## Hf2ZrCN2 (I4/mmm), -0.8% biaxial strain in the (001) plane
revPBE results
electronic DOS in a window of about ±0.2 eV centered on the Fermi energy: 0.244 states/eV per atom

## CoLa4Mn3Si4 (Pmm2)
MACE-MPA-0 (machine-learned potential) results
modulus of rigidity (Hill average): 25.56 GPa
Young's modulus (Voigt–Reuss–Hill average): 64.50 GPa
Voigt-Reuss-Hill Poisson ratio ν_VRH: 0.262
speed of sound (longitudinal, polycrystalline): 3.669 km/s
polycrystalline shear wave velocity: 2.084 km/s
Debye temperature (elastic): 250.2 K

## Re2S3Te (P3m1)
r²SCAN results
remark: doubtful: it includes the strain energy of another functional's geometry
ΔHf: -0.21 eV atom⁻¹

## Al2AsGa2P3 (Pm), biaxial ε∥ = +3.6%, (100) plane
PBEsol results
mean atomic volume: 22.0 A^3/atom

## Ba2O9SrTi3 (P4mm), biaxial ε∥ = +0.8%, (001) plane
PBEsol results
mean atomic volume: 12.5 A^3/atom

## RbAgSe (F-43m)
PBE results
electron effective mass m*: 0.08 m0

## GeSi9 (Cm)
GFN1-xTB (tight binding) results
orientationally averaged effective hole mass (harmonic average): 0.282 m0

## Ge2SbTe5V (P3m1), biaxial ε∥ = -1.6%, (0001) plane
r²SCAN results
electronic DOS in a window of about ±0.2 eV centered on the Fermi energy: 0.392 states/eV per atom
spin polarisation near the Fermi level: 85.71 %
highest spin moment of any atom: 2.301 μB